crystal  space group  system  method  remark  result
pristine (1̄11) facet of m-ZrO₂  -  C atom (bonded to 2 H, C and Al, and to Zr of the surface) of intact adsorbed AlEt3, coverage 0.75 × 10¹⁴ cm⁻²  r²SCAN on r²SCAN+rVV10 geometries  -  ground-state Bader charge of C -0.68 e; atoms-in-molecules (AIM) charge on C with the core vacancy present and its charge counted -1.33 e; adsorbate's uptake of Bader electrons in response to core ionisation (overstates the charge transfer) 0.18
tetragonal strontium titanate  -  fluorine-magnesium pair (F_O–Mg_Ti), q = -1, O site (2 Ti at 1.96 Å, 4 Sr at 2.76 Å)  r²SCAN  -  4-atom average of the O net atomic charge (Bader) at 2.2 Å from the defect center -1.33 e; 2-atom average of the Sr net atomic charge (Bader) at 2.9 Å from the defect center 1.63 e; 2-atom average of the Sr net atomic charge (Bader) at 3.0 Å from the defect center 1.62 e; Bader charge of one O atom 3.0 Å from the defect center -1.33 e; Bader charge of one Ti atom 3.1 Å from the defect center 2.27 e; Bader charge of one O atom 3.4 Å from the defect center -1.31 e
C-type yttrium oxide  -  aluminum-aluminum pair (Al_Y–Al_Y), charge -1, spin 1/2, on the Y site with 6 O at a mean 2.28 Å and the Y site with 6 O at a mean 2.28 Å, about C1 symmetry, nucleus: Al with 4 O at 1.81 to 1.89 Å, part of the defect, 6.27 Å from the atom with the most spin  HSE  -  ²⁷Al quadrupolar coupling constant -6.21 MHz; EFG asymmetry (V_xx − V_yy)/V_zz 0.32; spin density integrated over the atom's Voronoi cell 0.000 electrons
amorphous In-Ga-Zn oxide (In:Ga:Zn = 3:1:1)  -  Ga atom (bonded to 4 O; to 5 O without the defect; 2.09 Å from the defect) at an O vacancy (charge +2; the missing O was bonded to 1 In and 2 Ga; nearest metals Ga at 2.1 Å, Ga at 2.2 Å, In at 2.8 Å, In at 3.4 Å and In at 3.5 Å)  r²SCAN  not checked against measurements; a learned potential made the glass; without the cell's charged background, about 0.2 eV higher per unit of positive charge; with the core hole its sign may differ  Ga 1s BE shift (initial state only) vs. mean Ga BE of the defect-free film 0.06 eV; initial-state Ga 1s core-level binding energy shift relative to the same atom in the defect-free structure 0.33 eV
[GeCl(OH)(H₂O)₂] in water  -  seesaw, S = 0  ωB97M-V/SMD//B3LYP-D4 with no outer waters  -  partial charge on Ge from IAO population analysis 0.76 e; IAO partial charge on coordinated Cl -0.49 e; net IAO charge on coordinated hydroxide -0.51 e; mean IAO fragment charge per aquo ligand 0.12 e; IAO partial charge of the most positively charged hydrogen atom 0.423 e
ZrSi2  Cmcm  V migration by the vacancy mechanism, on Zr's site, paired with a vacancy of Zr, axes c < a < b  PBEsol on r²SCAN geometries  the same calculation in r2SCAN missed its lab check; an upper bound  activation energy for diffusion with a frozen-in vacancy concentration 4.49 eV
wurtzite Ga₀.₆₇Sc₀.₃₃N(0001) film sandwiched between two Pd(111) electrodes under short-circuit boundary conditions  -  thickness 8 cation planes, cation-ordered alloy (zigzag chains of the less abundant cation), fcc-Pd strained in plane to the ferroelectric, atomically sharp interfaces, monodomain  PBEsol with a finer k-mesh on r²SCAN+rVV10 geometries  the same calculation in r2SCAN+rVV10 missed its lab check; includes any change in the interface's bonding  ΔΦ_B for electrons (P away from electrode − P toward electrode) 0.16 eV
heavily germanium-doped AlAs (F-43m, 1.4×10²¹ dopant atoms/cm³ on 6.25% of the aluminum sites)  -  neutral dopants arranged periodically, fixed undoped r2SCAN cell, without spin-orbit interaction  HSE06 on r²SCAN geometries  not checked against measurements  spin magnetic moment per dopant atom 0.96 Bohr magnetons; local magnetic moment of Ge 0.15 Bohr magnetons; magnetic moment on the nearest neighbors of Ge 0.24 Bohr magnetons
amorphous In-Ga-Zn oxide (In:Ga:Zn = 2:1:2)  -  In atom (bonded to 6 O at 2.08 to 2.43 Å), defect-free, quenched sample 7  LAK on r²SCAN geometries  such values missed their lab check, which had only other elements; a learned potential made the glass  C_Q (e²qQ/h) of ¹¹⁵In -226 MHz
wurtzite AlN  P63mc  Li on Al's site next to Li on Al's site, charge -1, spin 1/2, about C1 symmetry, nucleus: Al with 4 N at 1.85 to 1.95 Å, 1.95 Å from the atom with the most spin  HSE  the ground state is unsure  ²⁷Al quadrupolar coupling constant 11.5 MHz; EFG asymmetry (V_xx − V_yy)/V_zz 0.23; spin density integrated over the atom's Voronoi cell 0.003 electrons; l = 0 projected spin population in the atom's PAW sphere -0.001 electrons; d-orbital spin population in the atom's PAW sphere 0.003 electrons
a-GeO₂  -  reaction Ge-O + HCl → Ge-Cl + H-O of one molecule with one Ge-O bond, at the transition state, at one 1.74 Å Ge–O bond picked for a low product, with the attacked Ge bonded to 4 O, and the leaving O to 2 Ge at 136° to the bond  r²SCAN+rVV10  a learned potential made the glass; the attacked bond doesn't fully break  net charge on the attacked Ge by Bader partitioning 2.46 e; Bader charge of the leaving oxygen -1.23 e; atoms-in-molecules (AIM) net charge of the molecule's chlorine -0.55 e; atoms-in-molecules (AIM) net charge of the transferred hydrogen 0.54 e
amorphous In-Zn oxide (In:Zn = 1:2)  -  Zn atom (bonded to 4 O; 3.99 Å from the defect) at interstitial H (charge -1; as H on metal; nearest metals Zn at 1.6 Å, In at 1.8 Å, Zn at 2.3 Å, Zn at 3.3 Å and In at 3.4 Å)  HSE06 on r²SCAN geometries  such values missed their lab check; a learned potential made the glass; usually not the lowest form at this charge  C_Q(⁶⁷Zn) 22.1 MHz
bond cleavage in adsorbed N(CH₃)₂ yielding CH₃NCH₂* + H* on the Mo/Si termination of tetragonal MoSi₂(110)  -  -  optB88-vdW//rev-vdW-DF2  the same calculation in rev-vdW-DF2 missed its lab check  E_a from the adsorbed reactant 0.94 eV
the aqueous cleavage of the Si-C bond of Si(OH)3-CH2F (a cluster model of a low-k film, as made or after a plasma) by acid hydrolysis with H3O⁺  -  3 further explicit waters, etchant at 1 mol/L, an alternative to the lowest path found, associative path  DLPNO-CCSD(T)/CBS//B3LYP-D4 plus ωB97M-V/SMD solvation  this method missed its lab check; probably too high, as the hydronium must stay beside the bond  Gibbs free energy barrier at 25 °C (largest rise from the reactants or any preceding minimum) 204.4 kJ mol⁻¹
F₂ on the bare (0001) facet of hexagonal La₂O₃  -  coverage 0.83 per nm², reacted: split into 2 × F (on La), 1 F-F bond opened  r²SCAN+rVV10  -  QTAIM net charge on the adsorbate's original atoms -1.61 e; change in vacuum level on adsorption 0.27 eV
pristine (1̄11) facet of m-HfO₂  -  N atom (in C6H18N3Zr; bonded to 2 C and Zr, and to Hf of the surface; one of 2 alike) of the adsorbed product of the step Zr(NMe2)4 → Zr(NMe2)3* + NMe2*, coverage 0.76 × 10¹⁴ cm⁻²  HSE06 ΔSCF on r²SCAN+rVV10 geometries  its lab check passed, but had no case like this; the product may have lower forms  E_B(N 1s) (adsorbate-free surface E_vac = 0, calibrated to one experimental line) 403.38 eV
amorphous In-Ga-O with In:Ga = 2:1  -  O atom (bonded to 3 In and 1 Ga; 3.13 Å from the defect) at interstitial H (charge +1; as a hydroxyl; nearest metals In at 2.5 Å, In at 2.5 Å, In at 2.6 Å, In at 2.9 Å and Ga at 3.0 Å)  r²SCAN  such values missed their lab check; a learned potential made the glass  oxygen-17 quadrupolar coupling C_Q 2.12 MHz; electric-field-gradient (EFG) asymmetry η 0.74
amorphous SiO2 with one OH group to six Si (modelled as Si36O75H6)  -  reaction Si-OH + HBr → Si-Br + H2O of one molecule with one Si-OH bond, at the bond with the lowest transition state found  PBE0-D3(BJ) on r²SCAN+rVV10 geometries  barely checked against measurements; the glass is a bond-switching model; probably about 0.2 eV too low, to judge by coupled cluster on molecules  energy barrier relative to the most stable pre-reaction complex at the bond 0.74 eV
bare (100)-oriented copper surface  -  surface Cu atom (bonded to 8 Cu, and to 2 C of the adsorbate; 0.2 Å above the adsorbate-free surface's top heavy atom) beside intact adsorbed hexafluoroacetylacetone (enol), coverage 0.99 × 10¹⁴ cm⁻²  r²SCAN on r²SCAN+rVV10 geometries  -  ground-state Bader charge of Cu 0.14 e; atoms-in-molecules (AIM) charge on Cu with the core vacancy present and its charge counted 0.62 e
a-Y₂Si₂O₇  -  reaction Si-O + NH3 → Si-NH2 + H-O of one molecule with one Si-O bond, TS, representative 1.64 Å bond, attacked Si with 4 O neighbours, leaving O with 2 Si + 1 Y neighbours at 101° and 121° to the bond  r²SCAN+rVV10  a learned potential made the glass; other bonds change too; the highest of 2 saddles  net charge on the attacked Si by Bader partitioning 3.18 e; Bader charge of the leaving oxygen -1.55 e; atoms-in-molecules (AIM) net charge of the molecule's nitrogen -1.56 e; atoms-in-molecules (AIM) net charge of the transferred hydrogen 0.53 e
LiF(100) facet  -  ligand transfer F* + SiI4 → I* + SiFI3, which hands I to a top Li atom (originally bonded to 5 F), 1.18 nm^2 surface supercell  r²SCAN+rVV10  not checked against measurements  adsorption energy of the unreacted molecule (negative = exothermic) -0.50 eV; ΔE_rxn (separated reactants → adsorbed products, before desorption) 0.33 eV; E_rxn for the most stable form of the surface found, isolated reactants to isolated products -0.09 eV
a shorted capacitor of polar (Pca21) Hf0.5Zr0.5O2 (111) between Ir(111) electrodes  -  6 cation planes thick, ordered alloy, fcc Ir strained to fit the film, abrupt single-domain model, polarization counted from cubic fluorite, with 1 O added for each outermost cation at its top interface, polarized toward the top interface  RPBE on r²SCAN+rVV10 geometries  not checked against measurements  change in electron barrier height at the top interface relative to the stoichiometric interface 0.77 eV
CH₃N(CH₃)CH₂C(CH₃)O(ads) → CH₃N(CH₃)CH₂C(CH₂)O(ads) + H(ads) on NiSi(010) (Ni/Si termination, b < a < c)  -  -  r²SCAN+rVV10//rev-vdW-DF2  not checked against measurements  reaction energy with each species adsorbed separately 0.44 eV
Ru(0001) with no preadsorbed species  -  band of the symmetric Si-C stretch of CH3 bonded to Ru and Si (one mode per cell) at the reacting site before the step SiMe3* → SiMe2* + Me* (earlier: SiMe3(NMe2) dissociates at its bond to NMe2), supercell cross-section 1.0 nm²  r²SCAN+rVV10  such values missed their lab check in r2SCAN+rVV10  wave number (harmonic) 570 cm-1